r²SCAN gives the 99Ru Mössbauer effect in RuWTaTi in No. 99 a Ru Mössbauer shift δ (w.r.t. Ru metal) of -0.02 mm/s, a signed quadrupole coupling constant (QCC) of Ru of -0.39 mm/s, an electric field gradient (EFG) V_zz at ruthenium nuclei of -5.06 ×10²¹ V/m² and an electric field gradient asymmetry η at the ruthenium nucleus of 0.00. r²SCAN gives the 99Ru Mössbauer effect in RuZnTlF6 in No. 74 a Ru Mössbauer shift δ (w.r.t. Ru metal) of -0.76 mm/s, a signed quadrupole coupling constant (QCC) of Ru of -1.72 mm/s, an electric field gradient (EFG) V_zz at ruthenium nuclei of -22.2 ×10²¹ V/m² and an electric field gradient asymmetry η at the ruthenium nucleus of 0.27. r²SCAN gives the 99Ru Mössbauer effect in RuCsTeO6 in No. 74 a Ru Mössbauer shift δ (w.r.t. Ru metal) of 0.03 mm/s, a signed quadrupole coupling constant (QCC) of Ru of -0.63 mm/s, an electric field gradient (EFG) V_zz at ruthenium nuclei of -8.13 ×10²¹ V/m² and an electric field gradient asymmetry η at the ruthenium nucleus of 0.19. r²SCAN gives the 99Ru Mössbauer spectrum of Sc4RuAl3 in P4/mmm a Ru Mössbauer shift δ (w.r.t. Ru metal) of -0.09 mm/s, a signed quadrupole coupling constant (QCC) of Ru of 0.07 mm/s, an electric field gradient (EFG) V_zz at ruthenium nuclei of 0.85 ×10²¹ V/m² and an electric field gradient asymmetry η at the ruthenium nucleus of 0.00. r²SCAN predicts that the 99Ru Mössbauer spectrum of Zr3Ru2IrGa3 in P-62m has a Ru Mössbauer shift δ (w.r.t. Ru metal) of 0.01 mm/s, a signed quadrupole coupling constant (QCC) of Ru of 0.79 mm/s, an electric field gradient (EFG) V_zz at ruthenium nuclei of 10.2 ×10²¹ V/m² and an electric field gradient asymmetry η at the ruthenium nucleus of 0.00. r²SCAN gives the 99Ru Mössbauer effect in Ru6Ca4O19 in No. 197 a Ru Mössbauer shift δ (w.r.t. Ru metal) of 0.07 mm/s, a signed quadrupole coupling constant (QCC) of Ru of -0.38 mm/s, an electric field gradient (EFG) V_zz at ruthenium nuclei of -4.89 ×10²¹ V/m² and an electric field gradient asymmetry η at the ruthenium nucleus of 0.20. r²SCAN predicts that the 99Ru Mössbauer effect in ZnRhRuV in No. 216 has a Ru Mössbauer shift δ (w.r.t. Ru metal) of -0.27 mm/s and a signed quadrupole coupling constant (QCC) of Ru of 0.00 mm/s. r²SCAN predicts that the 99Ru Mössbauer effect in RuW2Ta2 in No. 139 has a Ru Mössbauer shift δ (w.r.t. Ru metal) of -0.02 mm/s, a signed quadrupole coupling constant (QCC) of Ru of -0.34 mm/s, an electric field gradient (EFG) V_zz at ruthenium nuclei of -4.34 ×10²¹ V/m² and an electric field gradient asymmetry η at the ruthenium nucleus of 0.00. r²SCAN predicts that the 99Ru Mössbauer effect in AlRuCoSc in No. 216 has a Ru Mössbauer shift δ (w.r.t. Ru metal) of -0.23 mm/s, a signed quadrupole coupling constant (QCC) of Ru of -0.04 mm/s, an electric field gradient (EFG) V_zz at ruthenium nuclei of -0.53 ×10²¹ V/m² and an electric field gradient asymmetry η at the ruthenium nucleus of 0.00. r²SCAN predicts that the 99Ru Mössbauer spectrum of Sc5RuZn4 in P4/mmm has a Ru Mössbauer shift δ (w.r.t. Ru metal) of -0.05 mm/s, a signed quadrupole coupling constant (QCC) of Ru of 0.40 mm/s, an electric field gradient (EFG) V_zz at ruthenium nuclei of 5.18 ×10²¹ V/m² and an electric field gradient asymmetry η at the ruthenium nucleus of 0.00. r²SCAN gives the 99Ru Mössbauer effect in PtRu2 in No. 139 a Ru Mössbauer shift δ (w.r.t. Ru metal) of -0.06 mm/s, a signed quadrupole coupling constant (QCC) of Ru of -0.02 mm/s, an electric field gradient (EFG) V_zz at ruthenium nuclei of -0.26 ×10²¹ V/m² and an electric field gradient asymmetry η at the ruthenium nucleus of 0.00. r²SCAN gives the 99Ru Mössbauer effect in Ir4RuCr3 in No. 51 a Ru Mössbauer shift δ (w.r.t. Ru metal) of -0.03 mm/s, a signed quadrupole coupling constant (QCC) of Ru of -0.26 mm/s, an electric field gradient (EFG) V_zz at ruthenium nuclei of -3.30 ×10²¹ V/m² and an electric field gradient asymmetry η at the ruthenium nucleus of 0.15. r²SCAN gives the 99Ru Mössbauer effect in Sn4RuNi in No. 140 a Ru Mössbauer shift δ (w.r.t. Ru metal) of -0.60 mm/s, a signed quadrupole coupling constant (QCC) of Ru of 0.22 mm/s, an electric field gradient (EFG) V_zz at ruthenium nuclei of 2.83 ×10²¹ V/m² and an electric field gradient asymmetry η at the ruthenium nucleus of 0.00. r²SCAN gives the 99Ru Mössbauer spectrum of Y3Ru2Ge3 in Cmcm a Ru Mössbauer shift δ (w.r.t. Ru metal) of -0.39 mm/s, a signed quadrupole coupling constant (QCC) of Ru of -0.44 mm/s, an electric field gradient (EFG) V_zz at ruthenium nuclei of -5.65 ×10²¹ V/m² and an electric field gradient asymmetry η at the ruthenium nucleus of 0.59. r²SCAN gives the 99Ru Mössbauer spectrum of LiPuRuRh in F-43m a Ru Mössbauer shift δ (w.r.t. Ru metal) of -0.43 mm/s and a signed quadrupole coupling constant (QCC) of Ru of 0.00 mm/s. r²SCAN gives the 99Ru Mössbauer spectrum of Sc4Ru2Cu in R-3m a Ru Mössbauer shift δ (w.r.t. Ru metal) of 0.29 mm/s, a signed quadrupole coupling constant (QCC) of Ru of 0.10 mm/s, an electric field gradient (EFG) V_zz at ruthenium nuclei of 1.28 ×10²¹ V/m² and an electric field gradient asymmetry η at the ruthenium nucleus of 0.00.